| Crystal | Symmetry | Method | Cohesive energy [eV per atom] |
|---|---|---|---|
| A15 V3Ga | Pm-3n | r2SCAN+rVV10 | 4.71 |
| ferroelectric LiTaO3 | R3c | r2SCAN+rVV10 | 6.68 |